First-principles data

We ran r2SCAN meta-GGA on MgZrRh₂ (No. 123) and found that its Re(ε) at 633 nm is 0.52 and its imaginary permittivity ε″ at 633 nm is 20.

We ran r2SCAN meta-GGA on ZnPt₂AuO₆ (No. 65) and found that its Re(ε) at 633 nm is 8.3 and its imaginary permittivity ε″ at 633 nm is 0.56.

We ran r2SCAN meta-GGA on TaPt₃Zn₂ (No. 123) and found that its Re(ε) at 633 nm is -6.0 and its imaginary permittivity ε″ at 633 nm is 24.

We ran r2SCAN meta-GGA on Nb₂SnC (niobium tin carbide) (No. 12) and found that its Re(ε) at 633 nm is 1.2 and its imaginary permittivity ε″ at 633 nm is 15.

When RhPt₃B (No. 71) is calculated with r2SCAN meta-GGA, the Re(ε) at 633 nm is -11 and the imaginary permittivity ε″ at 633 nm is 15.

We ran r2SCAN meta-GGA on NiRh5S8 (F-43m) and found that its Re(ε) at 633 nm is 9.1 and its imaginary permittivity ε″ at 633 nm is 15.

We ran r2SCAN meta-GGA on Pd4Si (Fdd2) and found that its Re(ε) at 633 nm is -5.2 and its imaginary permittivity ε″ at 633 nm is 19.

When ScNi₅Al₂ (No. 139) is calculated with r2SCAN meta-GGA, the Re(ε) at 633 nm is 0.51 and the imaginary permittivity ε″ at 633 nm is 27.

We ran r2SCAN meta-GGA on Ba3ScNb2O9 (P-3m1) and found that its Re(ε) at 633 nm is 2.6 and its imaginary permittivity ε″ at 633 nm is 0.28.

We ran r2SCAN meta-GGA on La₂Pd₄AlGe₃ (No. 115) and found that its Re(ε) at 633 nm is -2.5 and its imaginary permittivity ε″ at 633 nm is 13.

When Ba₅Pd₆Ge₆ (No. 229) is calculated with r2SCAN meta-GGA, the Re(ε) at 633 nm is 9.5 and the imaginary permittivity ε″ at 633 nm is 13.

We ran r2SCAN meta-GGA on Ca₂Zn₃Al (No. 8) and found that its Re(ε) at 633 nm is -11 and its imaginary permittivity ε″ at 633 nm is 24.

We ran r2SCAN meta-GGA on TaFe₄Al (No. 216) and found that its Re(ε) at 633 nm is -0.63 and its imaginary permittivity ε″ at 633 nm is 23.

We ran r2SCAN meta-GGA on Zn₄GaAl₄ (No. 139) and found that its Re(ε) at 633 nm is -32 and its imaginary permittivity ε″ at 633 nm is 40.

We ran r2SCAN meta-GGA on CaAgZn (No. 12) and found that its Re(ε) at 633 nm is -13 and its imaginary permittivity ε″ at 633 nm is 16.

We ran r2SCAN meta-GGA on CaY₂Au₄In (No. 166) and found that its Re(ε) at 633 nm is -8.2 and its imaginary permittivity ε″ at 633 nm is 15.

We ran r2SCAN meta-GGA on Ir2B (Fdd2) and found that its Re(ε) at 633 nm is -0.03 and its imaginary permittivity ε″ at 633 nm is 23.

When V₅B₂S (No. 140) is calculated with r2SCAN meta-GGA, the Re(ε) at 633 nm is 2.5 and the imaginary permittivity ε″ at 633 nm is 25.

We ran r2SCAN meta-GGA on Zr₃Pd₂PtZn₃ (No. 189) and found that its Re(ε) at 633 nm is 0.26 and its imaginary permittivity ε″ at 633 nm is 27.

When ZrRuAl₃ (No. 221) is calculated with r2SCAN meta-GGA, the Re(ε) at 633 nm is 2.8 and the imaginary permittivity ε″ at 633 nm is 20.

We ran r2SCAN+rVV10 on Ba₂SnBi₄ (No. 139) and found that its Re(ε) at 633 nm is -13 and its imaginary permittivity ε″ at 633 nm is 11.

When GaZr₄S₈ (No. 166) is calculated with r2SCAN+rVV10, the Re(ε) at 633 nm is 9.1 and the imaginary permittivity ε″ at 633 nm is 3.6.

We ran r2SCAN meta-GGA on Ca2Ag3Al (Fmmm) and found that its Re(ε) at 633 nm is -9.8 and its imaginary permittivity ε″ at 633 nm is 9.3.

When Mn₃Al (No. 139) is calculated with r2SCAN meta-GGA, the Re(ε) at 633 nm is 3.0 and the imaginary permittivity ε″ at 633 nm is 21.